Q: What does TASK give for P on Si's site with added H near the interface of nitrided SiO2 on 4H-SiC(11-20) (2.2 Å from interface 1, 4H-SiC side) (remark: one site in one model; a metastable level in HSE06; its depth differs with its charge; the same calculation in HSE06 missed its lab check)?
A: The transition level above valence band of 4H-SiC (+2/+1) is 2.23 eV and the transition level above valence band of 4H-SiC (+1/0) is 1.57 eV.